First-principles data

manganese aluminium boride MAB phase
functional: PBEsol
formation energy from the elements: -0.51 eV/atom

AlIrMg$_2$ (space group P6$_3$/mmc, no. 194)
functional: r²SCAN
formation energy from the elements: -0.56 eV/atom

TaSbO$_4$ (space group P$\bar{1}$, no. 2)
functional: r²SCAN
formation energy from the elements: -2.38 eV/atom

SnInLi$_5$ (space group R3m, no. 160)
functional: r2SCAN+rVV10
formation energy from the elements: -0.39 eV/atom